Computed values

Crystal, Space group, System, Theory, Calculated band gap [eV]
HfSSe, P3m1, +1.5% biaxial strain in the (0001) plane, DFT (PBE), 0.68